Computed values

At the DFT-HSE06 level, Pd substituting for Al (6-fold site) in δ-Al3Ni2 (space group P-3m1) (1 in 18) shows a N(E) within ~0.4 eV of EF of 0.278 states/eV per atom.

According to r2SCAN+rVV10, O(N) in Ba4N2F (space group R-3m, No. 166) (1/8 substitution) has a N(E) within ~0.4 eV of EF of 0.293 states/eV per atom.